DFT results

Crystal	Space group	Case	Functional	Density of states within about 0.4 eV of the Fermi energy [states/eV per atom]
Zr5Ru6Al	Immm	neutral Ru-on-Zr antisite (site 3 of 3), 24-atom cell	HSE06	0.248
Sc3Rh2In4	P-6, hexagonal	-	HSE06	0.417